First-principles data

At the r2SCAN+U level, tetragonal SnFeZnO₄ [P4₁22] shows a nearest-neighbour Zn–O distance of 1.98 Å, a nearest-neighbour Sn–O distance of 2.04 Å and a nearest-neighbour Fe–O distance of 2.11 Å.
According to r²SCAN, Y3FeCo6Ni2 [R-3m] has a nearest-neighbour Co–Ni distance of 2.44 Å, a nearest-neighbour Fe–Co distance of 2.53 Å, a nearest-neighbour Y–Co distance of 2.86 Å and a nearest-neighbour Y–Ni distance of 2.88 Å.
According to r²SCAN, rhombohedral IrSi₆₄ [R3̄m] has a Si–Si nearest-neighbor distance of 2.32 Å and a nearest-neighbour Ir–Si distance of 2.38 Å.
According to r2SCAN+rVV10, C7H10N2O6 [P21] has a nearest-neighbour H–O distance of 0.97 Å, a nearest-neighbour H–N distance of 1.02 Å, a nearest-neighbour C–H distance of 1.07 Å and a nearest-neighbour C–O distance of 1.22 Å.
According to r2SCAN+rVV10, KLiAl2I8 [P-3] has a nearest-neighbour Al–I distance of 2.54 Å, a nearest-neighbour Li–I distance of 2.97 Å and a nearest-neighbour K–I distance of 4.10 Å.
At the r²SCAN level, tetragonal Ga₃Ni₁₂W [P4/mmm] shows a nearest-neighbour Ni–Ga distance of 2.47 Å, a Ni–Ni nearest-neighbor distance of 2.49 Å and a nearest-neighbour W–Ni distance of 2.50 Å.
According to r2SCAN+rVV10, triclinic C₁₈H₂₀N₈O₂Pd [P1̄] has a nearest-neighbour O–H distance of 0.97 Å, a nearest-neighbour N–H distance of 1.03 Å, a nearest-neighbour C–H distance of 1.08 Å, a nearest-neighbour C–N distance of 1.16 Å, a C–C nearest-neighbor distance of 1.38 Å and a nearest-neighbour Pd–C distance of 1.98 Å.
At the r²SCAN level, hexagonal AuNiSr₂P₂ [P6̄m2] shows a nearest-neighbour Au–P distance of 2.38 Å, a nearest-neighbour Ni–P distance of 2.38 Å and a nearest-neighbour Sr–Ni distance of 3.16 Å.
At the r²SCAN level, tetragonal Sn₄Rh₃MgLa₂ [P4̄m2] shows a nearest-neighbour Rh–Sn distance of 2.60 Å, a nearest-neighbour Mg–Sn distance of 2.77 Å and a nearest-neighbour La–Rh distance of 3.45 Å.
At the r²SCAN level, Mg2Pd6Pt [P42/mnm] shows a nearest-neighbour Mg–Pd distance of 2.73 Å and a nearest-neighbour Pd–Pt distance of 2.75 Å.
At the r2SCAN+U level, jarosite-type NaV₃S₂O₁₄H₆ shows a nearest-neighbour H–O distance of 0.98 Å, a nearest-neighbour S–O distance of 1.47 Å, a nearest-neighbour V–O distance of 1.99 Å and a nearest-neighbour Na–O distance of 2.75 Å.
At the r2SCAN+rVV10 level, Ba4PbSeBr2 [P2/m] shows a nearest-neighbour Ba–Se distance of 3.32 Å, a nearest-neighbour Ba–Pb distance of 3.34 Å and a nearest-neighbour Ba–Br distance of 3.45 Å.